Formula & Space group & Functional & Longitudinal acoustic velocity (polycrystalline average) [km/s] & Polycrystalline shear wave velocity [km/s] & θD from the mean sound velocity [K] \\
\hline
dititanium nitride & Cmcm, No. 63 & DFT-PBEsol & 7.934 & 4.625 & 669.2 \\